| crystal | space group | system | theory | remark | result | experiment |
|---|---|---|---|---|---|---|
| AgAsMoS | P3m1, trigonal | - | HSE06 | - | theoretical minimum direct energy gap 1.36 eV | - |
| Fe3N | C2221, orthorhombic | - | r2SCAN | - | elastic shear modulus 75 GPa; E-modulus 197 GPa | Fe3N (ε, P6322): shear modulus = 78 GPa, Young's modulus = 203 GPa |
| Ta2RhZn | P4/nmm | - | r2SCAN | - | density ρ 13.93 g/cc; ΔE vs. competing phases 26 meV atom⁻¹; cohesive energy per atom 6.07 eV atom⁻¹; D(E_F) 0.43 per eV per atom | - |
| HfZn | Pm-3m, cubic | (221) surface | r2SCAN | - | WF 4.00 eV | - |
| ZnP4 | P21/c | - | r2SCAN | - | first-step mass loss due to Zn release 34.5 % | - |
| PdTe4 | P21/c | - | r2SCAN+rVV10 | - | density ρ 7.27 g/cc; ΔE vs. competing phases 92 meV atom⁻¹; cohesive energy per atom 3.01 eV atom⁻¹; D(E_F) 0.41 per eV per atom | - |
| Se4SiZn2 | I-4, tetragonal | - | HSE06 | - | magnetic moment per atom 0.00 Bohr magnetons per atom | - |
| Ni2CuSi2 | Pmc21 | - | r2SCAN | - | atomic volume 11.7 Å³/atom | - |
| GeO2Ti | P2/m, monoclinic | - | r2SCAN+U | - | enthalpy of formation -2.27 eV atom⁻¹ | - |
| Fe2NiO6Si | Pbca, orthorhombic | - | r2SCAN+U | - | highest magnetic moment on any atom 3.82 Bohr magnetons; magnetisation μ_0M 0.21 T; magnetic energy difference ΔE = E_other − E_FM (lowest-energy other order) -176 meV per magnetic atom | - |
| Li3YMn2Zr2N6 | P3m1 | - | r2SCAN | not an altermagnet | current spin polarization along the optimal direction 0.00 %; largest altermagnetic splitting between spin-up and spin-down bands 0.00 eV; average AM spin splitting 0.000 eV | - |
| Al3BiTe3 | C2221, orthorhombic | light: 520, lifetime: 1, gap: HSE06, bands: semilocal | AMSET (on r2SCAN's bands) | - | electron mobility in the cell 191.2 cm²/(V s); hole mobility in the cell 105.1 cm²/(V s) | - |
| BaP2Pt3Zn2 | P-3m1, trigonal | - | r2SCAN | - | enthalpy of formation -0.67 eV atom⁻¹ | - |
| Al2CuO4 | I41/amd, tetragonal | - | r2SCAN+U | - | theoretical minimum direct energy gap 1.67 eV | - |
| CMnMo | P21/c, monoclinic | (10-1) surface | PBEsol | - | WF 4.27 eV | - |
| BO6Sn2V | P1, triclinic | - | r2SCAN+rVV10 | - | highest magnetic moment on any atom 1.33 Bohr magnetons; magnetisation μ_0M 0.00 T; magnetic energy difference ΔE = E_other − E_FM (lowest-energy other order) -1 meV per magnetic atom | - |
| Cs3Ag3Bi2 | C2/m | - | HSE06 | - | theoretical bandgap 1.24 eV | - |
| Ni3SiTa2 | P63/mmc, hexagonal | - | r2SCAN | - | magnetic moment per atom 0.48 Bohr magnetons per atom | - |
| CsCl-type AuCs | Pm-3m, cubic | - | r2SCAN | - | magnetic moment per atom 0.00 Bohr magnetons per atom | - |
| Mg4N4Ti | P-1, triclinic | - | r2SCAN | - | density ρ 3.13 g/cc; ΔE vs. competing phases 34 meV atom⁻¹; cohesive energy per atom 4.58 eV atom⁻¹ | - |
| Ge3N4W | P-1, triclinic | - | r2SCAN | - | density ρ 7.16 g/cc; ΔE vs. competing phases 20 meV atom⁻¹; cohesive energy per atom 5.09 eV atom⁻¹; D(E_F) 0.04 per eV per atom | - |
| HfN | R-3m, rhombohedral | - | PBEsol | - | density ρ 14.00 g/cc; ΔE vs. competing phases 26 meV atom⁻¹; D(E_F) 0.31 per eV per atom | HfN (cubic, Fm-3m): density = 13.84 g/cm³ (theoretical) |
| YMo4N5 | P4/mmm | - | r2SCAN | - | density ρ 7.67 g/cc; ΔE vs. competing phases 16 meV atom⁻¹; cohesive energy per atom 5.89 eV atom⁻¹; D(E_F) 0.28 per eV per atom | - |
| AsGaMn2Ni2 | P21/m, monoclinic | (111) surface | r2SCAN | - | WF 4.25 eV | - |